LDA on r²SCAN+rVV10 geometries predicts that a free-standing (101) film of 6 cation layers cut from polar orthorhombic (Pmn21) HfO2 (indexed on a 3.4 × 5.1 × 3.8 Å cell, with 1 H2O taken up on each face per 26 Å² cell, faces named by its polarization as cut) (remark: the same calculation in r2SCAN+rVV10 missed its lab check; the film left that phase as it relaxed, and what it became depends on the search; rough, as the bare film leaves this phase) has an adsorption energy per H₂O relative to the bare film (negative if favorable) of -2.072 eV.

DFT-HSE06 gives In migration by the vacancy mechanism in cubic Sc2O3 (Ia-3) (path: the lowest for long-range travel, on Sc's site, paired with a vacancy of Sc, charge -3) (remark: not checked against measurements) a barrier height for migration of 2.50 eV.

r²SCAN+rVV10 gives the band of the rock of CH3 bonded to Si (the higher in wavenumber of 2 such; 3 modes per cell) at the reacting site after the step O-H* + SiMe3(NMe2) → O-SiMe3* + HNMe2 on hydroxylated hexagonal La₂O₃(0001) surface with 10.0 OH/nm² (simulation cell of 1.2 nm²) (remark: such values missed their lab check in r2SCAN+rVV10; one of several forms of this termination; the product may have lower forms) an ω_harm (lowest mode of the band) of 820 cm⁻¹ and an ω_harm (highest mode of the band) of 836 cm⁻¹.

RPBE//rev-vdW-DF2 predicts that CH₃CH₂OH adsorbed on Ru(0001) with a precoverage of 2.0 CH₂CHCHCH₂ nm⁻² (A = 1.02 nm²) (remark: the same calculation in rev-vdW-DF2 missed its lab check on clean surfaces; it binds differently on the clean surface) has a change in E_ads with respect to the pristine surface (positive = less strongly bound) of 0.25 eV.

DFT-HSE06 predicts that a vacant Al site near the interface of SiO₂ on both polar faces of Al₀.₂₅Ga₀.₇₅N (1.4 Å inside Al₀.₂₅Ga₀.₇₅N from its N-polar (0001̄) interface with SiO₂ (interface 2), bonded to 4 N) (remark: one site in one model; the defect moves or rebonds away from this site; this method missed its lab check) has an A_iso(14N) of the atom with the highest spin population, q = 0 of 27.6 MHz.

r²SCAN on HSE06 geometries predicts that a Sc(Hf)-La(Hf) pair in HfZrO₄ (hafnium zirconate) (Pc) (polar orthorhombic phase, Hf and Zr in alternate (001) planes, charge -1, spin 1/2, about C1 symmetry, nucleus: Zr with 7 O at 2.02 to 2.29 Å, 2.09 Å from the atom with the most spin) (remark: this charge is never the stable one) has a quadrupole interaction constant eQV_zz/h for zirconium-91 of -13.9 MHz and an atomic spin population (Voronoi partitioning) of -0.012 electrons.

LAK on r²SCAN geometries gives AlP (space group F-43m) doped with 3.8×10²⁰ cm⁻³ Te occupying 1.56% of the P sublattice (regularly spaced neutral dopants, constrained to the pristine r2SCAN cell, no SO coupling) (remark: not checked against measurements) a ΔE of the lowest split CBM level (doped minus undoped) of -0.117 eV, a spectral weight of the lowest CBM-derived level of 33 %, a doping-induced shift of the second-lowest level of the split conduction band edge of 0.005 eV and a CB-edge spectral weight in the 2nd-lowest split level of 67 %.

DFT-r2SCAN gives an O atom (bonded to 4 Zn; 3.96 Å from the defect) at an O vacancy (charge 0; the missing O was bonded to 4 Zn; nearest metals Zn at 1.2 Å, Zn at 1.5 Å, Zn at 2.6 Å, Zn at 3.0 Å and Zn at 3.0 Å) in amorphous indium zinc oxide with an atomic In:Zn ratio of 1:3 (remark: such values missed their lab check; a learned potential made the glass; it may ionize in a larger cell; includes a lasting rearrangement of the glass) a C_Q (e²qQ/h) of ¹⁷O of -1.64 MHz and an asymmetry ηQ of the quadrupole coupling tensor of 0.57.

r²SCAN ΔSCF on r²SCAN+rVV10 geometries predicts that an F atom (bonded to Mo; accepting 2 H bonds from N) of intact adsorbed MoF6 on β-Si₃N₄ (0001) with surface densities of 6.0 nm⁻² for OH and 6.0 nm⁻² for NH (surface coverage 0.67 nm⁻²) (remark: its lab check passed, but had no case like this; the surface is metastable, as it has a lower form; a bond of the surface opens; less sure, as electrons probably drifted into a level that the hole pulls down) has a F 1s BE (vs. E_vac of the adsorbate-free surface, one-point calibration to experiment) of 689.65 eV.

DD-PBE0 predicts that H_O in a-SnZnO (Sn:Zn = 1:1) (averaged across sites) (remark: a learned potential made the glass; not checked against measurements; leaves out levels buried in the valence band, so may be too shallow; some of its traps are shallow in r2SCAN, and may ionise in a larger cell) has an ε_def − E_CBM (occupied Kohn-Sham level), q = -1 of -1.70 eV.

HSE06-D3(BJ)//r²SCAN+rVV10 predicts that the ligand transfer F* + HBr → Br* + HF, which hands Br to the added Zr atom (originally bonded to 6 F) on β-ZrF₄(100) with one added ZrF₄ unit (cell area 1.54 nm²) (remark: not checked against measurements) has an adsorption energy before reaction (negative if bound) of -0.51 eV, a ΔE (separated reactants → separated products) of 0.17 eV, a ΔE from separated reactants to adsorbed products, prior to desorption of -0.32 eV and a desorption energy of the volatile product of 0.49 eV.

r²SCAN+rVV10 predicts that a shorted capacitor of polar (Pca21) Hf0.5Zr0.5O2 (001) between Mo(110) electrodes (8 cation planes thick, ordered alloy, bcc Mo strained to fit the film, abrupt single-domain model, polarization counted from cubic fluorite, polarized from bottom to top, with one O moved from the film's outermost layer into the electrode at the bottom interface, one per 79 Å², neutral cell, planes counted from the interface that the polarization points away from) (remark: not checked against measurements) has a layer-resolved density of states at EF for cation layer 3 of 0.00034 per eV per cation.